Calculated properties

1. Ba4Ag3Si20 (space group P-43n, No. 218), (110) face: r2SCAN work function 3.82 eV